Simulation summary

When the (111) facet of ZnSe (zinc monoselenide) (space group F-43m, #216) (Zn atom 0.83 Å below the topmost atom on the Se-terminated side of a relaxed 19.6 Å thick (1×1) slab, other side Zn-terminated, cleaved between planes 2.45 Å apart) is calculated with r2SCAN (remark: may depend on the slab's thickness), the outward displacement from the bulk site is 0.09 Å, the lateral displacement from the bulk site is 0.00 Å, the Bader charge is 0.79 e and the shortest Zn-Se distance is 2.457 Å.

When the CuAu(111) surface (space group P4/mmm, #123) (L1_0 structure, 15.6 Å slab, relaxed in the 1×1 cell, cleaved between planes 2.23 Å apart, mixed Cu/Au termination on both sides, Au atom 2.33 Å below the topmost atom) is calculated with r2SCAN, the outward displacement from the bulk site is -0.04 Å, the lateral displacement from the bulk site is 0.15 Å, the Bader charge is -0.33 e and the shortest Au-Cu distance is 2.661 Å.

We ran PBEsol on a single B-step kink (close-packed step, triangular microfacet) on (111) of Al (aluminium) (space group Fm-3m, #225) (kinked (17 19 9) surface without reconstruction, kink separation 12.8 Å, terraces of width 8.2 Å, 8-coordinate aluminum atom counting bonds up to 3.41 Å) and found that its outward displacement from the bulk site (normal to the vicinal surface) is -0.01 Å and its mean change in its bond lengths from the bulk is -0.1 %.

We ran r2SCAN on the IrAl3(01-12) surface (space group P63/mmc, #194) (Na3As-type, 16.0 Å thick slab, relaxed (1×1) surface cell, cleaved between atomic layers 0.89 Å apart, both faces terminated by Ir and Al, Al atom 0.72 Å below the topmost atom) and found that its outward displacement from the bulk site is 0.01 Å, its lateral displacement from the bulk site is 0.08 Å, its Bader charge is 1.34 e and its shortest Al-Ir distance is 2.496 Å.

We ran r2SCAN on the (111) facet of Ga2O3 (gallium sesquioxide) (space group C2/m, #12) (β-gallia-type structure, axes b < c < a, β = 104°, 17.9 Å slab, relaxed in the 1×1 cell, cut between atomic planes 1.16 Å apart, with O outermost on both sides, on one of the slab's two faces, for the Ga atom 0.72 Å below the outermost atom) (remark: a lower structure may be missing) and found that its outward displacement from the bulk site is -0.21 Å, its lateral displacement from the bulk site is 0.23 Å, its Bader charge is 1.84 e and its shortest Ga-O distance is 1.78 Å.

We ran r2SCAN on the (311) facet of CeO2 (ceric oxide) (space group Fm-3m, #225) (fluorite (C1) structure, 16.4-Å slab relaxed in the (1×1) cell, d = 0.82 Å at the cut, O outermost on each face, for the O atom 1.48 Å deeper than the outermost atom) (remark: the clean faces are a reconstruction, which may need heat to form) and found that its outward displacement from the bulk site is -0.02 Å, its lateral displacement from the bulk site is 0.08 Å, its Bader charge is -1.19 e and its shortest O-Ce distance is 2.218 Å.

We ran r2SCAN on the (11-21) facet of Si3N4 (trisilicon tetranitride) (space group P63/m, #176) (β-Si3N4-type structure, 13.8 Å slab, relaxed in the 1×1 cell, a corrugated cut whose sides interlock by 0.52 Å, with Si outermost on both sides, for the Si atom 0.39 Å below the outermost atom) (remark: a lower structure may be missing; may depend on the slab's thickness) and found that its outward displacement from the bulk site is -0.31 Å, its lateral displacement from the bulk site is 0.18 Å, its Bader charge is 2.96 e and its shortest Si-N distance is 1.602 Å.

We ran PBEsol on the close-packed B-type step (triangular microfacet) on the (111) surface of Co (cobalt metal) (space group Fm-3m, #225) (stepped (775) face without reconstruction, monolayer steps, 13.4 Å terrace width, 11-coordinate Co atom counting bonds up to 2.94 Å) and found that its outward displacement from the bulk site (normal to the vicinal surface) is 0.04 Å, its mean change in its bond lengths from the bulk is -0.3 %, its centre of its occupied d states (relative to the Fermi level) is -2.21 eV and its atomic magnetic moment is 1.61 μB.

When the Ir3Ta(100) surface (space group Pm-3m, #221) (L12 structure, 15.6 Å slab, relaxed in the 1×1 cell, cut between atomic planes 1.95 Å apart, with Ir and Ta outermost on one side and Ir on the other, on the side cut with Ir and Ta outermost, for the outermost Ir atom) is calculated with r2SCAN, the outward displacement from the bulk site is -0.06 Å, the lateral displacement from the bulk site is 0.00 Å, the Bader charge is -0.96 e and the shortest Ir-Ir distance is 2.703 Å.

When the Cu3Sn(100) surface (space group Pmmn, #59) (D0a structure, axes b < c < a, 16.4 Å slab, relaxed in the 1×1 cell, cut between atomic planes 1.35 Å apart, with Cu and Sn outermost on one side and Cu on the other, on the side cut with Cu and Sn outermost, for the outermost Sn atom) is calculated with r2SCAN, the outward displacement from the bulk site is 0.10 Å, the lateral displacement from the bulk site is 0.05 Å, the Bader charge is 0.22 e and the shortest Sn-Cu distance is 2.655 Å.

We ran r2SCAN on the (101) surface of BaTiO3 (space group P4mm) (tetragonal perovskite structure, 17.2 Å slab, relaxed in the 1×1 cell, cut between atomic planes 0.05 Å apart, with O outermost on both sides, on one of the slab's two faces, for the O atom 1.16 Å below the outermost atom) (remark: in r2SCAN the structure is unstable, or nearly so, even before it's strained; may depend on the slab's thickness) and found that its outward displacement from the bulk site is 0.05 Å, its lateral displacement from the bulk site is 0.30 Å, its Bader charge is -1.33 e and its shortest O-Ti distance is 2.026 Å.

When a kink in a ledge lying along [1-11] on the (110) surface plane of RuAl (ruthenium monoaluminide) (space group Pm-3m, #221) (unreconstructed vicinal (10 7 -2) surface, kink spacing 12.0 Å, terrace width 8.9 Å, kink with 0.5 extra Al atoms relative to bulk and terraces, Al atom with 8 neighbours within 3.09 Å) is calculated with PBEsol, the outward displacement from the bulk site (normal to the vicinal surface) is -0.09 Å and the mean change in its bond lengths from the bulk is -1.8 %.

We ran r2SCAN on the (001) surface of NbAs (space group I41md) (NbAs-type structure, 17.6 Å slab, relaxed in the 1×1 cell, cut between atomic planes 1.97 Å apart, with Nb outermost on one side and As on the other, on the side cut with As outermost, for the Nb atom 0.99 Å below the outermost atom) (remark: r2SCAN probably overstates the clean faces' magnetism; the clean faces are a reconstruction, which may need heat to form) and found that its outward displacement from the bulk site is 0.02 Å, its lateral displacement from the bulk site is 0.00 Å, its Bader charge is 1.23 e and its shortest Nb-As distance is 2.624 Å.

When the (11-20) facet of ZrB2 (zirconium boride) (space group P6/mmm, #191) (AlB2-type structure, relaxed 1×1 slab of 15.8 Å, cut between atomic planes spaced 1.58 Å, each face terminated by Zr and B, for the Zr atom 1.63 Å deeper than the outermost atom) is calculated with r2SCAN, the outward displacement from the bulk site is 0.03 Å, the lateral displacement from the bulk site is 0.00 Å, the Bader charge is 1.65 e and the shortest Zr-B distance is 2.457 Å.

When the open step (edge ∥ [11-2]) on the (111) surface (Ti termination) of TiN (titanium(III) nitride) (space group Fm-3m, #225) (step one layer high on the unreconstructed (153) vicinal surface (terrace width 4.5 Å), edge termination lowest in PBEsol energy at midway μ, least-coordinated atom Ti, 3-fold, N-rich by 1 atom per period relative to bulk and terrace stoichiometry, 5-fold-coordinated N (neighbours within 2.53 Å)) is calculated with PBEsol, the outward displacement from the bulk site (normal to the vicinal surface) is 0.08 Å and the mean change in its bond lengths from the bulk is -1.0 %.

We ran r2SCAN on the (10-10) surface of Re (space group P63/mmc) (16.7 Å slab, relaxed in the 1×1 cell, cut between atomic planes 1.59 Å apart, for the Re atom 2.26 Å below the outermost atom) (remark: in r2SCAN the structure is unstable, or nearly so, even before it's strained) and found that its outward displacement from the bulk site is -0.01 Å, its lateral displacement from the bulk site is 0.00 Å, its Bader charge is 0.09 e and its shortest Re-Re distance is 2.643 Å.